{"formula": "4H-CSi", "case": "B_i center, 4H polytype, charge +1, atom: B with 3 C at 1.74 Å and 6 Si at 2.21 to 2.27 Å, part of the defect", "xc": "PBEsol ΔSCF on r²SCAN geometries", "remark": "such values missed their lab check, which had only other elements", "ΔEB(B 1s) relative to B_Si (q = -1) [eV]": 1.59}
{"formula": "bare (0001)-oriented β-Si3N4 surface", "case": "B atom (bonded to 3 Cl, and to N of the surface) of intact adsorbed BCl3, coverage 0.67 per nm²", "xc": "r²SCAN ΔSCF on r²SCAN+rVV10 geometries", "remark": "not checked against measurements; the surface is metastable, as it has a lower form; at best metastable, as a reacted form is lower; less sure, as electrons probably drifted into a level that the hole pulls down", "XPS chemical shift of B 1s vs. B bonded to 3 Cl in BCl3(g) [eV]": -0.34, "core-hole screening part of the B 1s CLS relative to B coordinated to 3 Cl in an isolated BCl3 molecule [eV]": -1.68}
{"formula": "hexagonal BN", "case": "V_N center, at the measured lattice, charge -1, atom: B with 3 N at 1.43 to 1.45 Å, 2.9 Å from the defect", "xc": "PBEsol ΔSCF on r²SCAN geometries", "remark": "such values missed their lab check, which had only other elements", "B 1s core-level binding energy shift from the defect-free crystal [eV]": -1.71}
{"formula": "AlN", "case": "B_Al-V_N associate, charge +1, atom: B with 3 N at 1.53 Å, part of the defect", "xc": "r²SCAN ΔSCF", "remark": "such values missed their lab check, which had only other elements", "ΔEB(B 1s) relative to B_Al (q = 0) [eV]": 0.53, "B 1s BE shift due to initial-state effects, relative to the B-on-Al defect at q = 0 [eV]": 0.47, "final-state relaxation contribution to the B 1s BE shift (reference: B on the Al sublattice at charge 0) [eV]": 0.06}
{"formula": "Ru(0001)-(2×2) with 0.25 ML of O in hcp sites", "case": "B atom (in BCl2; bonded to 2 Cl, and to O of the surface) of reacted BCl3 (split into BCl2 (on O and Ru) and Cl (on Ru)), coverage 0.99 per nm²", "xc": "PBEsol ΔSCF on r²SCAN+rVV10 geometries", "remark": "not checked against measurements; other products may be lower", "shift in B 1s core ionisation energy (binding energy plus adsorbate-free surface work function) relative to boron attached to 3 Cl in BCl3 gas [eV]": -3.25}
{"formula": "Ge(100)-(2×1) with one OH and one H coadsorbed on each dimer in a non-alternating arrangement along the row", "case": "B atom (in BCl2; bonded to 2 Cl, and to O of the surface) of the adsorbed product of the step O-H* + BCl3 → O-BCl2* + HCl, coverage 0.78 per nm²", "xc": "r²SCAN ΔSCF on r²SCAN+rVV10 geometries", "remark": "not checked against measurements; the product may have lower forms; less sure, as electrons probably drifted into a level that the hole pulls down", "XPS chemical shift of B 1s vs. B bonded to 3 Cl in BCl3(g) [eV]": -2.71, "core-hole screening part of the B 1s CLS relative to B coordinated to 3 Cl in an isolated BCl3 molecule [eV]": -1.64}
{"formula": "hydroxylated monoclinic HfO2(-111) surface (2.3 terminal OH/nm², 2.3 bridging OH/nm²)", "case": "B atom (bonded to 4 H and B; one of 2 alike) of intact adsorbed B2H6, coverage 0.76 per nm²", "xc": "PBEsol ΔSCF on r²SCAN+rVV10 geometries", "remark": "not checked against measurements; at best metastable, as a reacted form is lower", "B 1s XPS chemical shift referenced to the B atom bonded to B and 4 H in the free B2H6 molecule [eV]": -1.36}
{"formula": "bare W(110)", "case": "B atom (in BH2; bonded to 2 H, and to 4 W of the surface) of reacted B2H6 (split into BH3 (on W), BH2 (on W) and H (on W)), coverage 0.88 per nm²", "xc": "RPBE ΔSCF on r²SCAN+rVV10 geometries", "remark": "not checked against measurements; other products may be lower", "vacuum-referenced B 1s binding-energy shift (work function of the adsorbate-free surface added) vs. gas-phase B2H6 (B bonded to 4 H and B) [eV]": -3.80}